Computed values

Task: estimate the r2SCAN meta-GGA result for tetragonal RbNi12Cu3Zn7Te2 [P4/mmm, no. 123].
Answer: mean surface energy of the equilibrium shape 0.65 J/m², share of the equilibrium shape on its main form of face 69 %, flatness of the equilibrium shape 4.18, elongation of the equilibrium shape 1 and formation energy of a 5 nm particle -0.119 eV per atom

Task: estimate the HSE06 hybrid DFT result for rhombohedral NaLiBi2O6 [R3, no. 146].
Answer: volume 14.0 Å³ per atom